DFT results

1. alpha-HgI2, -2.4% (001) biaxial strain: PBEsol0 computed bandgap energy 2.65 eV; vs lab value: unstrained HgI2 (tetragonal (red), P42/nmc): band gap = 2.1 eV (single crystal)
2. monoclinic Ni5Ba2Ge4 (C2/m, monoclinic), +0.8% (010) biaxial strain: r²SCAN computed bandgap energy 0.00 eV
3. zincblende AlP, pressurized to 6 GPa: r2SCAN+D3(BJ) computed bandgap energy 1.79 eV; vs lab value: AlP (zincblende, F-43m) at ambient pressure: band gap = 2.45 eV (298 K, indirect)
4. cubic Sc3BePS4 (P-43m, cubic): GW (G₀W₀@PBE) computed bandgap energy 2.29 eV